Calculated properties

At the HSE level, a complex of Sc incorporated on the Hf sublattice and F incorporated on the O sublattice (Sc<sub>Hf</sub>–F<sub>O</sub>) in polar orthorhombic HfO<sub>2</sub> [Pca2<sub>1</sub>] (charge -1, spin 1/2, on the O site with 3 Hf at a mean 2.10 Å, about C1 symmetry, nucleus: Hf with 7 O at 2.05 to 2.23 Å, 3.41 Å from the atom with the most spin) (remark: hardly checked against measurements for such a metal; this charge is never the stable one; the electron may be partly the host's own; the orbital term is left out, and may be large; the isotropic part lacks core polarization) shows a ¹⁷⁷Hf Fermi contact hyperfine interaction of 32.6 MHz and a ¹⁷⁷Hf anisotropic hyperfine parameter b (A∥ = a + 2b) of -0.90 MHz.